HSE06 predicts that MgSc2Ir (P4/mmm) has a volume of 20.6 Å³ per atom.

SCAN gives In2 Mg5 Pd1 (I4/mmm) (-0.5% biaxial strain parallel to (001)) (remark: doubtful) a density of states within about 0.2 eV of the Fermi level of 0.312 states/eV per atom.

r2SCAN predicts that Cs1 N2 V1 (Fd-3m) has a bulk modulus of 116 GPa.

r2SCAN predicts that Ga4 Ir8 Li1 Mg1 Zn2 (I4/mmm) has a density of states within about 0.4 eV of the Fermi level of 0.392 states/eV per atom.

PBEsol predicts that Al2 Rh1 Ti2 (R3m) (remark: doubtful) has a lattice constant c of 32.58 Å.

RPA@r2SCAN gives Ti3V3Ir2 (R32) an energy of formation of -0.53 eV per atom.

PET-OMat-S (machine-learned potential) predicts that Nb1 Te4 Ti2 (C2/m) has a shear modulus (Hill average) of 33.10 GPa, a Young's modulus (Hill average) of 82.36 GPa, a Poisson's ratio (Hill average) of 0.244, a longitudinal speed of sound in a polycrystal of 3.796 km/s, a transverse speed of sound in a polycrystal of 2.208 km/s and an elastic Debye temperature of 251.4 K.

PBEsol predicts that Hg1 Li2 S3 Se1 Si1 (Cm) has an energy of formation of -0.83 eV per atom.

vdW-DF2 predicts that Mo1 Ni1 Ru3 Si7 (Pmm2) (remark: doubtful: it includes the strain energy of another functional's geometry) has an energy of formation of 0.07 eV per atom.

PBEsol gives Hg3 N4 W1 (I-42m) an energy of formation of 0.47 eV per atom.

PBEsol predicts that Al3 B1 In1 Sb5 (R3m) has a reflectance at 589 nm of 43.19 %, a refractive index at 589 nm of 4.575, an extinction coefficient at 589 nm of 1.065, a refractive index at 193 nm of 0.738 and an extinction coefficient at 193 nm of 2.188.

PET-OMat-S (machine-learned potential) gives Au2 Cu1 Pb1 Se4 (I-42m) (remark: without LO-TO splitting) a top optical phonon of 185 cm⁻¹.